Computed values

At the DFT-HSE06 level, a nearest-neighbor Zr_In–O_i pair in c-indium oxide (charge 0, spin 1/2, on the In site with 6 O at a mean 2.19 Å, about C1 symmetry, nucleus: In with 6 O at 2.09 to 2.22 Å, 3.8 Å from the atom with the most spin) (remark: this charge is never the stable one; the isotropic part lacks core polarization) shows a ¹¹⁵In isotropic hyperfine constant of -42.7 MHz and an axial component of the ¹¹⁵In hyperfine tensor, (A∥ − a_iso)/2 of 3.02 MHz.